At the DFT-PBEsol level, AgRhP$_2$O$_8$ (space group C2/m) (+2% biaxial strain in the (001) plane) shows a D(E) averaged from about 0.4 eV below to about 0.4 eV above E$_F$ of 0.520 states/eV per atom and a largest local spin magnetic moment μ$_{spin}$ of 0.023 Bohr magnetons.
At the DFT-HSE06 level, Ni$_6$PdRh$_2$Fe$_3$ (space group Pmm2) shows a D(E) averaged from about 0.4 eV below to about 0.4 eV above E$_F$ of 0.258 states/eV per atom, a DOS spin polarization near E$_F$ of -17.66 % and a largest local spin magnetic moment μ$_{spin}$ of 3.599 Bohr magnetons.
According to mBEEF, Al$_2$PtRu (space group Pmmm) (P4/mmm order with 33% unlike pairs) has a D(E) averaged from about 0.4 eV below to about 0.4 eV above E$_F$ of 0.216 states/eV per atom.
According to DFT-r2SCAN, Ni$_6$PtPd$_3$ (space group Cm) (Cm order with 36% unlike pairs) has a D(E) averaged from about 0.4 eV below to about 0.4 eV above E$_F$ of 0.876 states/eV per atom, a DOS spin polarization near E$_F$ of -64.69 %, a largest local spin magnetic moment μ$_{spin}$ of 1.002 Bohr magnetons and a configurational energy relative to the ordered Pm structure containing 54% unlike pairs of -14.02 meV/atom.
At the rVV10 level, BaSbTe$_2$F (space group P2$_1$/c) (on the lattice of BaSbSe2F) shows a D(E) averaged from about 0.4 eV below to about 0.4 eV above E$_F$ of 0.280 states/eV per atom.
According to DFT-r2SCAN, NiPtSi$_2$ (space group Pm) (+0.8% biaxial strain in the (001) plane) has a D(E) averaged from about 0.4 eV below to about 0.4 eV above E$_F$ of 0.267 states/eV per atom, a strain energy per atom of 1.552 meV/atom and a mean in-plane normal stress in the tension-positive convention of 2.311 GPa.
According to DFT-PBEsol, GaRu$_3$Ge$_2$ (space group P6$_3$/mmc) has a D(E) averaged from about 0.4 eV below to about 0.4 eV above E$_F$ of 1.218 states/eV per atom, an ω$_{max}$(Γ) of the simulation cell of 343.4 cm-1 and a configurational energy relative to the ordered P6/mmm structure containing 60% unlike pairs of 85.13 meV/atom.
At the DFT-r2SCAN level, Ge$_5$Si$_7$C$_4$ (space group Pm) (-1% uniaxial strain along [001]) shows a D(E) averaged from about 0.4 eV below to about 0.4 eV above E$_F$ of 0.048 states/eV per atom, a strain energy per atom of 0.938 meV/atom and a longitudinal stress in uniaxial tension (+) or compression (−) of -1.913 GPa.
At the DFT-PBEsol level, Cr2NiCu (space group P4/mmm) shows a D(E) averaged from about 0.4 eV below to about 0.4 eV above E$_F$ of 1.048 states/eV per atom, a largest local spin magnetic moment μ$_{spin}$ of 1.454 Bohr magnetons, a MCA energy (positive for easy-axis anisotropy) of 0.021 meV/atom, a MAE per unit volume (positive for easy-axis anisotropy) of 0.309 MJ/m³ and an orbital moment m$_{orb}$ of the most strongly magnetic element of -0.007 Bohr magnetons.
At the DFT-HSE06 level, Sc$_2$GeTe (space group P$\bar{3}$m1) shows a D(E) averaged from about 0.4 eV below to about 0.4 eV above E$_F$ of 0.468 states/eV per atom.
According to SOGGA11, SnPtHf$_6$ (space group P$\bar{3}$) has a D(E) averaged from about 0.4 eV below to about 0.4 eV above E$_F$ of 0.809 states/eV per atom.
According to DFT (LDA), Cu$_3$TeF$_8$ (space group C222) has a D(E) averaged from about 0.4 eV below to about 0.4 eV above E$_F$ of 0.551 states/eV per atom.
At the DFT-HSE06 level, Sn$_2$InAu$_8$ (space group C2/m) shows a D(E) averaged from about 0.4 eV below to about 0.4 eV above E$_F$ of 0.271 states/eV per atom.
At the DFT-HSE06 level, Pt$_2$AgCo$_3$Sb$_6$ (space group R$\bar{3}$) shows a D(E) averaged from about 0.4 eV below to about 0.4 eV above E$_F$ of 0.421 states/eV per atom.
According to DFT-r2SCAN, La4PtSeS2 (space group Cmmm) has a D(E) averaged from about 0.4 eV below to about 0.4 eV above E$_F$ of 0.657 states/eV per atom and a relative energy E$_{rel}$ (reference: P2/m ordering) of -6.405 meV/atom.
At the DFT-r2SCAN level, NiRu$_5$Si$_6$ (space group C2/m) (-2% uniaxial strain along [010]) shows a D(E) averaged from about 0.4 eV below to about 0.4 eV above E$_F$ of 0.414 states/eV per atom, a strain energy per atom of 3.148 meV/atom and a longitudinal stress in uniaxial tension (+) or compression (−) of -3.600 GPa.
At the r²SCAN+D4 level, C$_{10}$H$_4$Bi$_2$S$_2$ (space group P2$_1$/c) shows a D(E) averaged from about 0.4 eV below to about 0.4 eV above E$_F$ of 0.093 states/eV per atom.
According to DFT-r2SCAN, Pb$_6$Se$_5$ (space group C2/m) has a D(E) averaged from about 0.4 eV below to about 0.4 eV above E$_F$ of 0.173 states/eV per atom.
At the rev-vdW-DF2 level, Sn$_3$Hf$_2$Te$_{10}$ (space group P$\bar{3}$m1) (-2% biaxial strain in the (0001) plane) shows a D(E) averaged from about 0.4 eV below to about 0.4 eV above E$_F$ of 0.470 states/eV per atom, a strain energy per atom of 6.274 meV/atom and a mean in-plane normal stress in the tension-positive convention of -1.418 GPa.
At the HSEsol level, Au4Ag3CdIn (space group P1) shows a D(E) averaged from about 0.4 eV below to about 0.4 eV above E$_F$ of 0.237 states/eV per atom.
At the mBEEF level, V$_6$ZrHfGe$_4$ (space group Amm2) (+2.4% biaxial strain in the (001) plane) (remark: doubtful: the average over energy may be far from the value at the Fermi level itself, and can even change the other way) shows a D(E) averaged from about 0.4 eV below to about 0.4 eV above E$_F$ of 0.534 states/eV per atom.
At the DFT-r2SCAN level, CuIrAl10 (space group Pmmm) (+2.25% shear strain between [010] and [001]) shows a D(E) averaged from about 0.4 eV below to about 0.4 eV above E$_F$ of 0.310 states/eV per atom, a strain energy per atom of 1.098 meV/atom and a τ of 0.994 GPa.
At the DFT (LDA) level, SnCr$_6$Si (space group P$\bar{3}$) shows a D(E) averaged from about 0.4 eV below to about 0.4 eV above E$_F$ of 0.830 states/eV per atom.
At the DFT-PBEsol level, PbO2 (space group Pnma) (+1.5% biaxial strain in the (010) plane, other dimensions held) (remark: doubtful: the average over energy may be far from the value at the Fermi level itself, and can even change the other way) shows a D(E) averaged from about 0.4 eV below to about 0.4 eV above E$_F$ of 0.598 states/eV per atom.